Calculated properties

A substitutional Mn impurity at the Sc site (Mn_Sc) in InScTe3 in Cc (1 in 6) was studied in r2SCAN (remark: doubtful: it includes the strain energy of another functional's geometry), where its substitutional energy equals 2.86 eV.
A substitutional Sb impurity at the Sn site (Sb_Sn) in SnTa3 in Pm-3n (1 in 16) was studied in PBEsol, where its substitutional energy equals -0.26 eV.
A substitutional Sc impurity at the La site (Sc_La) in BiLa2O2 in I4/mmm (1 in 10) was studied in BLYP (remark: doubtful: it includes the strain energy of another functional's geometry), where its substitutional energy equals 0.63 eV.
Within PBEsol, a substitutional W impurity at the Ti site (W_Ti) (site 2 of 2) in CrN4Ti3 in Pmmm (1 in 12) is found to have a substitutional energy of 3.56 eV.
Within r2SCAN, a substitutional Sb impurity at the Se site (Sb_Se) (3-fold site) in Se3V2 in P21/m (1 in 18) is found to have a substitutional energy of 1.96 eV.
Within MS0, a substitutional F impurity at the O site (F_O) (site 3 of 4) in B4O7Sr in Pmn21 (1 in 28) (remark: doubtful: it includes the strain energy of another functional's geometry) is found to have a substitutional energy of 4.18 eV.
Within PBEsol, a substitutional Zr impurity at the Cr site (Zr_Cr) in MoSi2-type AlCr2 (1 in 18) is found to have a substitutional energy of 1.47 eV.
Within r2SCAN+rVV10+SOC, a substitutional Pd impurity at the Au site (Pd_Au) in Au12Ge in Im-3 (1 in 24) (remark: doubtful: it includes the strain energy of another functional's geometry) is found to have a substitutional energy of -0.49 eV.
Within SevenNet-l3i5 (machine-learned potential), Hf substituting for Ta in TaCo7 in Fm-3m (1 in 4) is found to have a substitutional energy of -0.09 eV.
In substituting for Sn in SnSSe in P63mc (1 in 8) was studied in MACE-MPA-0+D3(BJ) (machine-learned potential), where its substitutional energy equals 0.23 eV.
Within PBEsol, a substitutional Os impurity at the Ru site (Os_Ru) in AgRuSc4 in P4/mmm (1 in 4) is found to have a substitutional energy of 0.26 eV.
Within LDA, a substitutional Ge impurity at the Sb site (Ge_Sb) (site 3 of 4) in Al2GaIn3Sb6 in Pmm2 (1 in 24) (remark: doubtful: it includes the strain energy of another functional's geometry) is found to have a substitutional energy of 0.64 eV.
Within PBEsol, a substitutional Li impurity at the Ag site (Li_Ag) in Ag2NbPd9 in P4/mmm (1 in 4) is found to have a substitutional energy of -0.79 eV.
Within rMS-RPBEl, a substitutional Ga impurity at the B site (Ga_B) (4-fold site) in B3H8K in P21/m (1 in 12) (remark: doubtful: it includes the strain energy of another functional's geometry) is found to have a substitutional energy of 0.94 eV.
Within PBEsol, a substitutional P impurity at the Se site (P_Se) (site 1 of 2) in C3NSe4Y8 in R-3m (1 in 8) is found to have a substitutional energy of 1.18 eV.
Within HSE06, a substitutional P impurity at the S site (P_S) in NpOS in P4/nmm (1 in 8) (remark: doubtful: it includes the strain energy of another functional's geometry) is found to have a substitutional energy of -1.11 eV.